[ωB97M-V//ωB97X-D3(BJ)] gas-phase dissociative ionization e⁻ + Mn(MeCp)(CO)2 → Mn(MeCp)(CO)⁺ + CO + 2 e⁻ (remark: not checked against measurements; a ground state's spin is unsure): thermochemical threshold at 0 K = 6.99 eV
[GGA-PBEsol] polar o-ZrO₂ with 6.25% of the cations replaced by Al and 1.56% of the O sites left vacant as compensation, (111) layer, +2% biaxial strain, one quasi-random Zr₃₀Al₂O₆₃ structure, lowest polarization-inversion path found with no constraint on the path, 32 formula units (remark: not checked against measurements; the polar phase is strongly distorted): transition-state energy for polarization switching, relative to the initial polar state = 56.0 meV per formula unit
[r²SCAN] Al-Nb co-doped m-HfO₂ (P21/c), 6.25 cat% Al and 6.25 cat% Nb, fully relaxed, single Hf₂₈Al₂Nb₂O₆₄ SQS (remark: not checked against measurements): shortest lattice parameter of the pseudocubic cell = 5.086 Å, second-longest pseudocubic lattice parameter = 5.125 Å, longest cell edge in the pseudocubic setting = 5.298 Å
[scalar-relativistic r2SCAN] pair of neutral Xe and W atoms in vacuum, Φ = V/VC, with VC the bare-nucleus Coulomb repulsion, lowest electronic state found (remark: not checked against measurements; lacks spin-orbit coupling, which matters here): ratio of the interatomic potential to the unscreened nuclear Coulomb repulsion at 1.2 Å = 0.00294, ratio of the interatomic potential to the unscreened nuclear Coulomb repulsion at 1.3 Å = 0.00218, ratio of the interatomic potential to the unscreened nuclear Coulomb repulsion at 1.4 Å = 0.00160, ratio of the interatomic potential to the unscreened nuclear Coulomb repulsion at 1.5 Å = 0.00117, ratio of the interatomic potential to the unscreened nuclear Coulomb repulsion at 1.6 Å = 0.000846, ratio of the interatomic potential to the unscreened nuclear Coulomb repulsion at 1.8 Å = 0.000441
[RPBE//r2SCAN+rVV10] (110) surface of tungsten carrying 0.9 F per nm² on the terrace, etch step *WOF + *F → WOF2(g) (the W is an adatom, and takes F from the terrace), cell area 1.13 nm² (remark: not checked against measurements): E_rxn to the adsorbed product state = 0.72 eV, E_rxn to the adsorbed product (lowest-energy configuration found) = 0.27 eV
[HSE] W-substitutional Re in freestanding ML WSi₂N₄ (remark: depends on the cell's size; such values missed their lab check): (+/0) thermodynamic transition level above the valence band edge = 1.95 eV, (+/0) thermodynamic transition level below the conduction band edge = 0.69 eV, vacuum-referenced (+1/0) charge transition level = -3.54 eV, (0/−) thermodynamic transition level above the valence band edge = 2.75 eV, (0/−) thermodynamic transition level below the conduction band edge = -0.11 eV, vacuum-referenced (0/-1) charge transition level = -2.73 eV
[GGA-PBEsol] a single Mo adatom at a close-packed step, with Ni in every second site of its edge, of Mo(110) (remark: the adatom is metastable, as it's lower once it enters or rearranges the surface; the added element's arrangement is assumed): dNN(Mo) at the step foot = 2.38 Å, AIM atomic charge at the step's foot = -0.07 e, size of the Hirshfeld local spin moment at the step foot = 0.00 μB
[HSE] hexagonal GeO₂, arsenic interstitial, in the lowest-energy configuration along its migration path (remark: a rival form or path lies close; not checked against measurements): lowest principal value of the defect elastic dipole, q = +3, Fermi energy at the valence-band maximum (expansion positive) = -2.4 eV, P2 (principal elastic dipole components ordered P1 ≤ P2 ≤ P3, positive = expansive), q = +3, EF = E_VBM = -1.2 eV, most positive principal value of the elastic dipole tensor for charge state +3, Fermi level pinned at the VBM (positive for an expansive defect) = 7.3 eV